First-principles data

| Compound | Space group | Case | Functional | net moment change per monovacancy (ΔM_vac) [Bohr magnetons] |
|---|---|---|---|---|
| zinc scandium sulfide ZnSc2S4 | #227 | neutral V_S | r2SCAN+rVV10 | 0.00 |
| indium hafnium sulfide In2HfS3 | #11 | neutral V_In | r2SCAN+rVV10 | 0.00 |
| Th3B2N3 | #65 | neutral V_N | DFT (r2SCAN) | 0.00 |
| La-Ag compound LaAg2 | #74 | neutral V_La | DFT (r2SCAN) | 0.00 |
| calcium hafnium nitride CaHf4N5 | #87 | neutral V_N | DFT (r2SCAN) | 0.00 |
| Ag2MgSnSeS3 | #8 | neutral V_Se | r2SCAN+rVV10 | 0.00 |
| rubidium copper tantalum sulfide Rb2CuTaS4 | #70 | neutral V_S | DFT (r2SCAN) | 0.00 |
| yttrium magnesium nitride Y3MgN | #221 | neutral V_N | DFT (r2SCAN) | 0.00 |
| Sr3Rh4Sn4 | I-43m | neutral Sn vacancy | DFT (r2SCAN) | 0.00 |
| LiGe2N3 | #36 | neutral V_N | DFT (r2SCAN) | 1 |
| orthorhombic Cr2Mo3O12 | Pbcn | neutral Mo vacancy | r2SCAN+U | 2 |
| Ti3AsN | Cmcm | neutral N vacancy | DFT (r2SCAN) | 0.00 |
| Na2CoGeO4 | #31 | neutral V_O | r2SCAN+U | 0.00 |
| lanthanum molybdenum nitride La3Mo2N6 | #139 | neutral V_N | DFT (r2SCAN) | 0.00 |
| BaIn2Te4 | Cccm | neutral Te vacancy | r2SCAN+rVV10 | 0.00 |
| Nb2SiC | #194 | neutral V_Si | DFT (r2SCAN) | 0.00 |